Simulation summary

Formula	Symmetry	Case	Method	Result
YSc<sub>2</sub>In<sub>2</sub>N<sub>5</sub>	I4/mmm, No. 139	-	SevenNet-0 (machine-learned potential)	formation energy -1.02 eV per atom
CsRb2ReO4	I-4	+0.8% biaxial strain in the (001) plane	MACE-MPA-0+D3(BJ) (machine-learned potential)	energy relative to the unstrained cell 0.557 meV/atom; mean in-plane stress, positive in tension 0.502 GPa
face-centered cubic Pd	-	+1.6% uniaxial strain along [111], other dimensions held	r2SCAN	resistivity times mean free path, ρλ (in the basal plane) 4.290 10⁻¹⁶ Ω m²; resistivity times mean free path, ρλ (along c) 5.008 10⁻¹⁶ Ω m²; energy relative to the unstrained cell 3.060 meV/atom; uniaxial stress, positive in tension 3.949 GPa
Ta<sub>2</sub>GeC	P6<sub>3</sub>/mmc, No. 194	-	r2SCAN	formation energy -0.56 eV per atom